Formula & Symmetry & Functional & Average bond length from Rb to its 10 closest atoms [Å] & Average bond length from K to its 10 closest atoms [Å] \\
\hline
KRb3Ge2As4 & Cm & hybrid DFT (HSE06) & 3.708 & 3.677 \\